DFT results

Compound  Symmetry  Case  Theory  Result  expt.
Mn₂Sn  P31m  -  r2SCAN meta-GGA  maximum local magnetic moment 3.99 Bohr magnetons; magnetization 0.00 T; magnitude of the spin polarisation of the Fermi-level density of states 0.00 %; energetic preference for ferromagnetism over the lowest-lying alternative ordering -49 meV per magnetic atom  Mn2Sn (P63/mmc): saturation magnetisation 0.59 T (at liquid air temperature)
CGaNSi  P3m1  -  r2SCAN meta-GGA  cell volume per atom 10.8 Å³/atom  -
MnO₄TiV  P4₁22  -  r²SCAN+U  cell volume per atom 11.3 Å³/atom  -
T′-CuLa₂O₄  I4/mmm  -  r²SCAN+U  bulk modulus B0 138 GPa  CuLa2O4 (Cmce): bulk modulus 122 GPa (ceramic, corrected to zero porosity)
Bi₃In₂  I4̄3d  -  r2SCAN meta-GGA  avg. imaginary dielectric constant from band-to-band transitions (800–2500 nm) 75.0; volume-normalized absorption cross-section of a small spherical particle in water, averaged over λ = 700–1350 nm 2.6 μm² per μm³; volume-normalized absorption cross-section of a small spherical particle in water, averaged over λ = 400–700 nm 11.7 μm² per μm³  -
Pd₃Pt₅Se₈  Pmmm  -  HSE06 hybrid DFT  cell volume per atom 21.7 Å³/atom  -
AgAlBe₃O₅  R3m  temperature: 300  HSE06 hybrid DFT  largest eigenvalue of the κl tensor at 300 K (HSE06 + BTE) 88.91 W/(m K); HSE06-BTE average κ_lat at 300 K with no isotope scattering 65.50 W/(m K); Γ_4ph/Γ_total of heat-carrying modes (300 K, BTE, HSE06) 5.0 %; phonon mean free path at which the normalized cumulative κL reaches 0.5 (BTE with HSE06, T = 300 K) 39.9 nm; phonon thermal conductivity along a at 300 K from the BTE with HSE06 force constants 88.91 W/(m K); lattice contribution to the thermal conductivity along b at 300 K (Boltzmann transport, HSE06 hybrid functional) 88.91 W/(m K)  -
Bi₃K₈O₂₄Ta₅  Pm3̄m  -  r2SCAN meta-GGA  net magnetization 0.00 μB per atom  -